DFT results

Compound; Case; Functional; Remark; Result
bare TiN(100) surface; "dicobalt hexacarbonyl tert-butylacetylene adsorbed on a full inhibitor layer of aniline (bound by aniline → C6H6N* + ½ H2; 4.5 per nm²), 1.78 nm² periodic slab, gas held at 10 Pa"; transition-state theory on optB88-vdW//r2SCAN+rVV10; "not checked against measurements; with estimated vibrations"; log10 of the equilibrium fractional coverage by the intact molecule at 250 °C, ignoring reactions -8.1
hydroxylated monoclinic ZrO2(-111), with 4.5 bridging OH per nm², carrying the product of O-H* + MoO2Br2 → O-MoO2Br* + HBr; H2 adsorbed, 1.33 nm² cell; r2SCAN+rVV10; -; "shift in the slab cell's dipole moment caused by adsorption (positive end towards vacuum counted as positive) 0.03 e Å; zero-point energy correction to the adsorption energy 0.09 eV; harmonic entropy change of adsorption, ΔS_ads(250 °C, 1 bar) -93 J/(mol K)"
bare amorphous Al2O3; "tricarbonyl(trimethylenemethane)ruthenium adsorbed on a full inhibitor layer of aniline (bound by aniline → C6H6N* + H*; 2.7 per nm²), less one molecule per cell,, 1.11 nm² cell"; optB88-vdW//r2SCAN+rVV10; "not checked against measurements; one patch of a glass that a learned potential made"; molecular adsorption energy, E(surface + molecule) − E(surface) − E(molecule) -1.19 eV
clean Cu(111) surface; "dicarbonyl(cyclopentadienyl)cobalt adsorbed on a full inhibitor layer of butanethiol (bound by BuSH → C4H9S* + ½ H2; 6.1 per nm²), less one molecule per cell,, A = 1.48 nm² per cell"; optB88-vdW//r2SCAN+rVV10; not checked against measurements; molecular adsorption energy, E(surface + molecule) − E(surface) − E(molecule) -0.65 eV
clean W(110) surface; "reaction Hf(NMe2)4 → C8H23HfN4* + H* (by C-H scission; Hf(NMe2)4 = tetrakis(dimethylamido)hafnium) at a full inhibitor layer of (3-aminopropyl)triethoxysilane (bound by APTES → SiC7H18NO2* + C2H5O*; 1.3 per nm²), 1.48 nm² periodic slab, gas held at 10 Pa"; transition-state theory on optB88-vdW//r2SCAN+rVV10; "not checked against measurements; its electronic state is in doubt; the reference layer relaxed to a lower form; with estimated vibrations"; common logarithm of the forward reaction rate coefficient (per second, from the adsorbed state) at 250 °C -8.3
0.50 ML O/Mo(110) in the (2×1) phase (3-fold hollow sites); "reaction Ru(EtCp)2 → C14H17Ru* + H* (by C-H scission, on the surface's metal atoms; Ru(EtCp)2 = bis(ethylcyclopentadienyl)ruthenium) at a full inhibitor layer of butanethiol (bound by BuSH → C4H9S* + ½ H2; 5.0 per nm²), less one molecule per cell,, 1.82 nm² periodic slab, gas held at 10 Pa"; transition-state theory on optB88-vdW//r2SCAN+rVV10; "not checked against measurements; an unconfirmed saddle; assumes that the H is carried off; the reference layer relaxed to a lower form; with estimated vibrations"; "log10(r_net / s⁻¹) per site at 150 °C, competing reactions neglected -17.3; log10(r_net / s⁻¹) per site at 250 °C, competing reactions neglected -14.3; log10(r_net / s⁻¹) per site at 350 °C, competing reactions neglected -12.1"
bare Pt(111); "MoCl5 adsorbed on a full inhibitor layer of butanethiol (bound by BuSH → C4H9S* + ½ H2; 5.4 per nm²), less one molecule per cell,, 1.67 nm² cell"; transition-state theory on optB88-vdW//r2SCAN+rVV10; "not checked against measurements; the inhibitors move aside, over an unknown barrier; with estimated vibrations"; "Arrhenius activation energy of molecular desorption at 400 °C 1.41 eV; log10 k_des (k_des in s⁻¹) for desorption of the intact molecule at 250 °C 4.5; log10 k_des (k_des in s⁻¹) for desorption of the intact molecule at 400 °C 7.6; log10 k_des (k_des in s⁻¹) for desorption of the intact molecule at 550 °C 9.5"
clean c-TaN(100), distorted; "HfCl4 adsorbed on a full inhibitor layer of (dimethylamino)trimethylsilane (bound by SiMe3(NMe2) → SiC5H14N* + ½ H2; 1.9 per nm²), A = 1.54 nm² per cell"; r2SCAN+rVV10; "its electronic state is in doubt; the ideal slab's distortion is peculiar to this cell"; "shortest chlorine–tantalum distance, from the molecule to the surface 2.57 Å; shortest hafnium–nitrogen distance, from the molecule to the surface 2.02 Å; precursor Hf height above the top non-hydrogen atom of the undisturbed layer -2.1 Å; net QTAIM (Bader) charge of the adsorbed species -0.39 e"
amorphous WO3 with 4.1 OH per nm² (a model of tungsten's native oxide), carrying the product of MoF6 → MoF5* + F*; reaction MoF5* + H2 → MoHF4* + HF, 1.46 nm² periodic slab, gas held at 10 Pa; transition-state theory on r2SCAN+rVV10; "not checked against measurements; a higher saddle may lie on the way; an unconfirmed saddle; one patch of a glass that a learned potential made; the precursor's own reaction is doubtful"; "log10(r_net / s⁻¹) per site at 150 °C, competing reactions neglected -16.2; log10(r_net / s⁻¹) per site at 250 °C, competing reactions neglected -12.7; log10(r_net / s⁻¹) per site at 350 °C, competing reactions neglected -10.3; log10(r_net / s⁻¹) per site at 450 °C, competing reactions neglected -8.5"
monoclinic HfO₂(1̄11) chlorinated to 2.3 Cl/nm² at terminal sites and 6.9 Cl/nm² at bridging sites; tetrakis(ethylmethylamido)hafnium adsorbed, 1.31 nm² periodic slab, gas held at 10 Pa; transition-state theory on optB88-vdW//r2SCAN+rVV10; "not checked against measurements; includes the strain of a crowded layer"; log10 of the equilibrium fractional coverage by the intact molecule at 250 °C, ignoring reactions -6.0
Ge(100)-(2×1):H with one H per dimer atom; Mo(CO)6 adsorbed, A = 1.28 nm² per cell; HSE06-D3(BJ)//r2SCAN+rVV10; not checked against measurements; molecular adsorption energy, E(surface + molecule) − E(surface) − E(molecule) -0.59 eV
amorphous SiO2 with 4.1 OH per nm², carrying the product of O-H* + Ru(acac)2(CO)2 → O-Ru(acac)(CO)2* + Hacac; H2 adsorbed, 1.45 nm² cell; transition-state theory on r2SCAN+rVV10; "not checked against measurements; one patch of a glass that a learned potential made; the precursor's own reaction is doubtful; the slab has a lower form"; "Arrhenius activation energy of molecular desorption at 250 °C 0.67 eV; log10 of the prefactor of molecular desorption in s⁻¹ at 250 °C 15.5; log10 k_des (k_des in s⁻¹) for desorption of the intact molecule at 150 °C 7.5; log10 k_des (k_des in s⁻¹) for desorption of the intact molecule at 250 °C 9.0; log10 k_des (k_des in s⁻¹) for desorption of the intact molecule at 350 °C 10.0; log10 k_des (k_des in s⁻¹) for desorption of the intact molecule at 450 °C 10.8"
clean Co(0001) surface; "reaction Ru(chd)(CO)3 → C9H7O3Ru* + H* (by C-H scission; Ru(chd)(CO)3 = tricarbonyl(1,3-cyclohexadiene)ruthenium), 0.84 nm² periodic slab, gas held at 10 Pa"; transition-state theory on rev-vdW-DF2//r2SCAN+rVV10; "this method missed its lab check on sticking probabilities; a higher saddle may lie on the way; a lower path may exist; assumes that the H is carried off; with estimated vibrations"; "log10(r_net / s⁻¹) per site at 150 °C, competing reactions neglected 4.2; log10(r_net / s⁻¹) per site at 250 °C, competing reactions neglected 4.2; log10(r_net / s⁻¹) per site at 350 °C, competing reactions neglected 4.1; log10(r_net / s⁻¹) per site at 450 °C, competing reactions neglected 4.1"
w-CoO(0001) with a bridging OH density of 5.7 × 10¹⁴ cm⁻² (Co native oxide model); "reaction O-[C6H11]* + MoCl5 → O-MoCl4* + [C6H11]Cl* at a full inhibitor layer of 3-hexyne (bound by hexyne + H* → C6H11*; 2.8 per nm²), 1.40 nm² periodic slab, gas held at 10 Pa"; transition-state theory on r2SCAN+rVV10; "not checked against measurements; a higher saddle may lie on the way; a product has no bond to the surface, and might desorb; a surface atom is drawn up, over an unknown barrier; an unconfirmed saddle; other bonds change too; the adsorbed precursor is ionized, so this holds only at about one per cell; with estimated vibrations"; "log10(r_net / s⁻¹) per site at 250 °C, competing reactions neglected -17.1; log10(r_net / s⁻¹) per site at 400 °C, competing reactions neglected -13.5; log10(r_net / s⁻¹) per site at 550 °C, competing reactions neglected -11.1"
Si0.5Ge0.5(100), with OH on each dimer's Si and H on its Ge, on alternate sides of the row; reaction Ge-H* + MoOCl4 → Ge-(MoOCl4·H)*, 1.22 nm² cell, gas at 10 Pa; transition-state theory on rev-vdW-DF2//r2SCAN+rVV10; "this method missed its lab check on sticking probabilities; an electron probably moves on adsorption; one random arrangement of the alloy; the product can fall back, so it assumes a further step that takes 1 s; with estimated vibrations"; "log10(r_net / s⁻¹) per site at 150 °C, competing reactions neglected -12.0; log10(r_net / s⁻¹) per site at 250 °C, competing reactions neglected -10.0; log10(r_net / s⁻¹) per site at 350 °C, competing reactions neglected -9.3; log10(r_net / s⁻¹) per site at 450 °C, competing reactions neglected -9.9"
hydroxylated (0001) face of hexagonal wurtzite ZnO with OH in bridging positions at 5.6 groups per nm²; reaction O-H* + Ru(dmbd)(CO)3 → O-Ru(CO)3(dmbd·H)* (Ru(dmbd)(CO)3 = tricarbonyl(2,3-dimethylbutadiene)ruthenium), 1.08 nm² periodic slab, gas held at 10 Pa; transition-state theory on optB88-vdW//r2SCAN+rVV10; "r2SCAN+rVV10 missed its lab check on sticking probabilities; a lower path may exist; a lower, reacted state exists; the polar slab has an unscreened field; with estimated vibrations"; common logarithm of the forward reaction rate coefficient (per second, from the adsorbed state) at 250 °C -3.1
hydroxylated rutile SnO2(110), with 4.7 terminal OH and 4.7 bridging OH per nm²; (cyclopentadienyl)tris(dimethylamido)hafnium adsorbed, 1.29 nm² cell; r2SCAN+rVV10; "an electron probably moves on adsorption; sensitive to the slab's thickness"; "shortest nitrogen–hydrogen distance, from the molecule to the surface 2.04 Å; net QTAIM (Bader) charge of the adsorbed species 0.11 e"
β-Si3N4(0001) with 6.0 OH and 6.0 NH per nm², carrying the product of O-H* + Mo(MeCp)(CO)2(NO) → O-Mo(CO)2(NO)* + MeCpH; reaction Mo(CO)2(NO)* + H2 → Mo(CO)(NO)(H2)* + CO, 1.50 nm² periodic slab, gas held at 10 Pa; transition-state theory on HSE06-D3(BJ)//r2SCAN+rVV10; "not checked against measurements; a higher saddle may lie on the way; the precursor's own reaction is doubtful; the saddle may be that of another motion; the slab has a lower form"; "Arrhenius activation energy for reaction from the adsorbed state (250 °C) 1.18 eV; common logarithm of the forward reaction rate coefficient (per second, from the adsorbed state) at 250 °C 2.8; log10 of the rate constant of the reverse reaction in s⁻¹ at 250 °C 12.3; lg of the reactive collision probability at the surface at 250 °C -11.1"
Cu2O(100) with 5.6 bridging OH per nm² (a model of copper's native oxide), carrying the product of O-H* + RuCpEt(CO)2 → O-RuEt(CO)2* + CpH; reaction RuEt(CO)2* + H2 → RuH(CO)2* + C2H6, A = 1.43 nm² per cell; r2SCAN+rVV10; the precursor's own reaction is doubtful; "qB(reacting Ru, TS) from Bader charge analysis 0.89 e; qB(reacting C, TS) from Bader charge analysis -0.14 e"
bare Ru(0001); "tris(tert-butoxy)(hydroxy)silane adsorbed on a full inhibitor layer of butanethiol (bound by BuSH → C4H9S* + ½ H2; 5.7 per nm²), less one molecule per cell,, 1.57 nm² cell, gas at 10 Pa"; transition-state theory on r2SCAN+rVV10; "not checked against measurements; with estimated vibrations"; log10 of the equilibrium fractional coverage by the intact molecule at 250 °C, ignoring reactions -9.6
H-passivated Si(110) with a single H bonded to every outermost Si atom; reaction Mo(CO)6 → Mo(CO)5* + CO, 1.25 nm² periodic slab, gas held at 10 Pa; transition-state theory on optB88-vdW//r2SCAN+rVV10; r2SCAN+rVV10 missed its lab check on sticking probabilities; "Arrhenius activation energy for reaction from the adsorbed state (250 °C) 1.43 eV; common logarithm of the forward reaction rate coefficient (per second, from the adsorbed state) at 250 °C -0.6; log10 of the rate constant of the reverse reaction in s⁻¹ at 250 °C 5.3; lg of the reactive collision probability at the surface at 250 °C -13.8"
4H-SiC(0001) surface with one OH group bonded to each topmost Si; methoxo(methyl)bis(methylcyclopentadienyl)hafnium adsorbed, A = 0.98 nm² per cell; transition-state theory on r2SCAN+rVV10; "not checked against measurements; on the hexagonally stacked one of this polytype's two terraces"; "Arrhenius activation energy of molecular desorption at 250 °C 0.71 eV; log10 of the prefactor of molecular desorption in s⁻¹ at 250 °C 18.7; log10 k_des (k_des in s⁻¹) for desorption of the intact molecule at 150 °C 10.2; log10 k_des (k_des in s⁻¹) for desorption of the intact molecule at 250 °C 11.8; log10 k_des (k_des in s⁻¹) for desorption of the intact molecule at 350 °C 12.9"
Si(100)-(2×1), with one NH2 and one H on each dimer, and every NH2 on the same side of the row versus methylated amorphous SiO2 (a model of SiOCH), with 2.8 Si-CH3 and 1.4 OH per nm²; initial uptake of tricarbonyl(2,3-dimethylbutadiene)ruthenium with no inhibitor, precursor pressure of 10 Pa; transition-state theory on r2SCAN+rVV10 (no better than guessing on published processes); "this method missed its lab check on sticking probabilities; first steps on ideal surfaces, not a film's selectivity; one patch of a glass that a learned potential made; the slab may have a lower form; this approach missed its lab check on selectivity; uptake on SiOCH may be too low"; log10[r(nitrided Si)/r(SiOCH)] at 150 °C -4.7
Mo native oxide, modeled as a-MoO₃ with 4.1 OH/nm²; "bis(ethylcyclopentadienyl)ruthenium adsorbed on a full inhibitor layer of pyridine (bound by pyridine → C5H4N* + H*; 2.0 per nm²), A = 1.46 nm² per cell"; optB88-vdW//r2SCAN+rVV10; "not checked against measurements; a structure isn't fully relaxed; one patch of a glass that a learned potential made"; molecular adsorption energy, E(surface + molecule) − E(surface) − E(molecule) -1.34 eV